According to optB88-vdW, LaPdNi₄ (Cmmm) has a calculated band gap of 0.0 eV.